DFT (r2SCAN) predicts that Pb₃O₂I₂ (Pnma) has a magnetic moment per atom of 0.0 Bohr magnetons per atom.